First-principles data

Calculations on an O atom (bonded to 3 Ga; 2.81 Å from the defect) at interstitial H (charge -1; as H on metal; nearest metals Ga at 1.5 Å, Ga at 2.9 Å, Ga at 2.9 Å, Ga at 3.0 Å and Ga at 3.0 Å) in Ga2O3 in the amorphous phase with HSE06 on r²SCAN geometries (remark: such values missed their lab check; a learned potential made the glass; usually not the lowest form at this charge; includes a lasting rearrangement of the glass) yield a C_Q(¹⁷O) of 6.21 MHz.

Calculations on an O atom (bonded to 1 In and 3 Zn; 3.73 Å from the defect) at an O vacancy (charge 0; the missing O was bonded to 1 In and 3 Zn; nearest metals In at 1.6 Å, Zn at 1.8 Å, Zn at 2.3 Å, Zn at 2.4 Å and Ga at 3.6 Å) in amorphous In-Ga-Zn-O (In:Ga:Zn = 1:1:2) with HSE06 on r²SCAN geometries (remark: such values missed their lab check; a learned potential made the glass) yield a C_Q(¹⁷O) of 3.07 MHz.

Calculations on an O atom (bonded to 1 In, 1 Ga and 1 Zn; 3.18 Å from the defect) at interstitial H (charge +1; as a hydroxyl; nearest metals Ga at 2.4 Å, In at 2.7 Å, Ga at 3.3 Å, Zn at 3.5 Å and Ga at 3.7 Å) in amorphous InGaZnO4 of low density (4.75 g/cm³) with LAK on r²SCAN geometries (remark: such values missed their lab check; a learned potential made the glass; the sign means little, as η is near 1) yield a C_Q(¹⁷O) of -5.00 MHz.

Calculations on an O atom (bonded to 1 In and 2 Ga at 1.87 to 2.17 Å) in amorphous In-Ga-Zn oxide (In:Ga:Zn = 2:3:1) (defect-free, quenched sample 1) with r²SCAN with semicore states (remark: such values missed their lab check; a learned potential made the glass) yield a C_Q(¹⁷O) of 4.21 MHz.

With LAK on r²SCAN geometries, we obtain for an O atom (bonded to 2 In and 1 Ga; 3.71 Å from the defect) at an O vacancy (charge +2; the missing O was bonded to 1 In and 2 Ga; nearest metals In at 1.8 Å, Ga at 1.9 Å, Ga at 2.2 Å, Ga at 3.5 Å and Zn at 3.7 Å) in amorphous In-Ga-Zn-O (In:Ga:Zn = 1:2:1) (remark: such values missed their lab check; a learned potential made the glass; includes a lasting rearrangement of the glass) a C_Q(¹⁷O) of 4.70 MHz.

With LAK on r²SCAN geometries, we obtain for an O atom (bonded to 2 In and 2 Zn; 3.32 Å from the defect) at interstitial H (charge +1; as a hydroxyl; nearest metals In at 2.3 Å, Zn at 2.5 Å, In at 2.6 Å, Zn at 3.0 Å and In at 3.1 Å) in amorphous In-Ga-Zn-O (In:Ga:Zn = 2:1:3) (remark: such values missed their lab check; a learned potential made the glass) a C_Q(¹⁷O) of -1.86 MHz.

Calculations on an O atom (bonded to 4 Zn; 3.58 Å from the defect) at an O vacancy (charge 0; the missing O was bonded to 2 Ga and 1 Zn; nearest metals Ga at 1.6 Å, Ga at 1.6 Å, Zn at 2.9 Å, Zn at 3.4 Å and Zn at 3.4 Å) in amorphous oxide of Ga and Zn in the atomic ratio 1:2 with HSE06 on r²SCAN geometries (remark: such values missed their lab check; a learned potential made the glass; includes a lasting rearrangement of the glass) yield a C_Q(¹⁷O) of -1.93 MHz.

With DFT-r2SCAN, we obtain for an O atom (bonded to 1 Ga and 3 Zn at 1.90 to 2.22 Å) in amorphous In-Ga-Zn-O (In:Ga:Zn = 1:3:6) (defect-free quenched configuration #4) (remark: such values missed their lab check; a learned potential made the glass) a C_Q(¹⁷O) of -2.68 MHz and a quadrupolar asymmetry parameter ηQ of 0.67.

Calculations on an O atom (bonded to 2 In and 2 Ga; 2.79 Å from the defect) at an O vacancy holding one H (charge -1; as H on metal; the missing O was bonded to 3 In and 1 Ga; nearest metals Ga at 1.3 Å, In at 1.7 Å, In at 2.6 Å, In at 2.6 Å and In at 3.7 Å) in amorphous In-Ga oxide (In:Ga = 3:1) with DFT-r2SCAN (remark: such values missed their lab check; a learned potential made the glass; metals trap two of the electrons, and in HSE06 such forms are almost never as stable as charge +1) yield a C_Q(¹⁷O) of -2.18 MHz and a quadrupolar asymmetry parameter ηQ of 0.65.

Calculations on an O atom (bonded to 2 In, 1 Ga and 1 Zn; to 1 In, 1 Ga and 1 Zn without the defect; 2.92 Å from the defect) at interstitial H (charge +1; as a hydroxyl; nearest metals Zn at 2.3 Å, In at 2.6 Å, In at 2.6 Å, Zn at 2.6 Å and In at 3.0 Å) in amorphous In-Ga-Zn-O (In:Ga:Zn = 4:2:3) with LAK on r²SCAN geometries (remark: such values missed their lab check; a learned potential made the glass; the structure isn't a minimum in HSE06; includes a lasting rearrangement of the glass) yield a C_Q(¹⁷O) of 1.71 MHz.

Calculations on an O atom (bonded to 4 In; 3.70 Å from the defect) at interstitial H (charge +1; as a hydroxyl; nearest metals Zn at 2.4 Å, In at 2.6 Å, Ga at 2.6 Å, In at 2.8 Å and In at 3.1 Å) in amorphous In-Ga-Zn-O (In:Ga:Zn = 5:1:3) with LAK on r²SCAN geometries (remark: such values missed their lab check; a learned potential made the glass) yield a C_Q(¹⁷O) of -0.52 MHz.

With LAK on r²SCAN geometries, we obtain for an O atom (bonded to 1 In, 2 Ga and 1 Zn at 1.91 to 2.28 Å) in amorphous In-Ga-Zn-O (In:Ga:Zn = 2:1:1) (defect-free quenched configuration #2) (remark: such values missed their lab check; a learned potential made the glass; the sign means little, as η is near 1) a C_Q(¹⁷O) of 1.51 MHz.

With LAK on r²SCAN geometries, we obtain for an O atom (bonded to 1 In and 2 Ga; 2.95 Å from the defect) at an O vacancy (charge +2; the missing O was bonded to 3 Ga; nearest metals Ga at 2.0 Å, Ga at 2.2 Å, Ga at 2.3 Å, Ga at 3.2 Å and Ga at 3.9 Å) in amorphous oxide of In and Ga in the atomic ratio 1:5 (remark: such values missed their lab check; a learned potential made the glass) a C_Q(¹⁷O) of 4.93 MHz.

Calculations on an O atom (bonded to 3 In; 3.82 Å from the defect) at interstitial H (charge -1; as a hydroxyl; nearest metals In at 2.4 Å, In at 2.4 Å, In at 2.5 Å, In at 2.9 Å and Ga at 3.0 Å) in amorphous In-Ga-Zn-O (In:Ga:Zn = 4:1:1) with HSE06 on r²SCAN geometries (remark: such values missed their lab check; a learned potential made the glass; metals trap two of the electrons, and in HSE06 such forms are almost never as stable as charge +1; includes a lasting rearrangement of the glass) yield a C_Q(¹⁷O) of 4.82 MHz.

With DFT-r2SCAN, we obtain for an O atom (bonded to 4 Zn at 1.92 to 1.97 Å) in amorphous oxide of Ga and Zn in the atomic ratio 1:5 (defect-free quenched configuration #2) (remark: such values missed their lab check; a learned potential made the glass; the sign means little, as η is near 1) a C_Q(¹⁷O) of 1.60 MHz and a quadrupolar asymmetry parameter ηQ of 0.91.

With r²SCAN with semicore states, we obtain for an O atom (bonded to 1 In, 2 Ga and 1 Zn at 1.88 to 2.14 Å) in amorphous In-Ga-Zn-O (In:Ga:Zn = 2:2:1) (defect-free quenched configuration #1) (remark: such values missed their lab check; a learned potential made the glass) a C_Q(¹⁷O) of 1.97 MHz.

With DFT-r2SCAN, we obtain for an O atom (bonded to 2 In, 1 Ga and 1 Zn; 2.62 Å from the defect) at interstitial H (charge -1; as H on metal; nearest metals Zn at 1.7 Å, In at 1.9 Å, Zn at 2.3 Å, In at 2.7 Å and In at 3.3 Å) in amorphous In-Ga-Zn-O (In:Ga:Zn = 3:1:1) (remark: such values missed their lab check; a learned potential made the glass; usually not the lowest form at this charge; includes a lasting rearrangement of the glass) a C_Q(¹⁷O) of -3.26 MHz and a quadrupolar asymmetry parameter ηQ of 0.85.

Calculations on an O atom (bonded to 1 In, 1 Ga and 1 Zn; 3.08 Å from the defect) at interstitial H (charge -1; as H on metal; nearest metals In at 1.8 Å, Ga at 2.4 Å, Zn at 2.6 Å, Zn at 2.7 Å and Ga at 3.3 Å) in amorphous In-Ga-Zn-O (In:Ga:Zn = 1:1:4) with DFT-r2SCAN (remark: such values missed their lab check; a learned potential made the glass; usually not the lowest form at this charge; the sign means little, as η is near 1) yield a C_Q(¹⁷O) of -3.75 MHz and a quadrupolar asymmetry parameter ηQ of 0.95.

Calculations on an O atom (bonded to 1 In, 1 Ga and 1 Zn at 1.78 to 2.12 Å) in amorphous In-Ga-Zn-O (In:Ga:Zn = 1:3:2) (defect-free quenched configuration #2) with HSE06 on r²SCAN geometries (remark: such values missed their lab check; a learned potential made the glass) yield a C_Q(¹⁷O) of 4.88 MHz.

With HSE06 on r²SCAN geometries, we obtain for an O atom (bonded to 2 In and 1 Zn; to 2 In and 2 Zn without the defect; 3.03 Å from the defect) at an O vacancy holding one H (charge +1; as H on metal; the missing O was bonded to 1 In and 3 Zn; nearest metals Zn at 1.9 Å, Zn at 2.0 Å, Zn at 2.2 Å, In at 2.4 Å and Zn at 3.0 Å) in amorphous oxide of In and Zn in the atomic ratio 1:1 (remark: such values missed their lab check; a learned potential made the glass) a C_Q(¹⁷O) of 4.05 MHz.

With LAK on r²SCAN geometries, we obtain for an O atom (bonded to 2 In and 1 Ga at 1.86 to 2.10 Å) in amorphous oxide of In and Ga in the atomic ratio 2:1 (defect-free quenched configuration #1) (remark: such values missed their lab check; a learned potential made the glass) a C_Q(¹⁷O) of 5.18 MHz.

With LAK on r²SCAN geometries, we obtain for an O atom (bonded to 3 In and 1 Zn; 2.99 Å from the defect) at an O vacancy (charge 0; the missing O was bonded to 3 In; nearest metals In at 1.7 Å, In at 1.8 Å, In at 2.8 Å, In at 3.3 Å and In at 3.7 Å) in amorphous oxide of In and Zn in the atomic ratio 2:1 (remark: such values missed their lab check; a learned potential made the glass) a C_Q(¹⁷O) of -1.40 MHz.

With LAK on r²SCAN geometries, we obtain for an O atom (bonded to 1 In and 3 Zn; 3.92 Å from the defect) at interstitial H (charge +1; as a hydroxyl; nearest metals Zn at 2.5 Å, Zn at 2.6 Å, In at 2.6 Å, In at 2.6 Å and Zn at 2.8 Å) in amorphous In-Zn oxide (In:Zn = 1:2) (remark: such values missed their lab check; a learned potential made the glass) a C_Q(¹⁷O) of 1.84 MHz.